CaMg2Hg3O6 (No. 12)
functional: r2SCAN meta-GGA
hole effective mass mh* harmonically averaged over directions: 1.292 m_0
G_VRH: 25.61 GPa
polycrystalline Young's modulus (Hill): 70.47 GPa
maximum zone-centre vibrational frequency of the computational cell: 673.7 1/cm
E_mix (ref. MgHgO2 and CaHgO2, both R-3m): 15.20 meV per atom
Poisson's ratio (Voigt–Reuss–Hill average): 0.376

Ba2SrSi3O9 (R-3m)
functional: PBEsol+D3
hole effective mass mh* harmonically averaged over directions: 1.711 m_0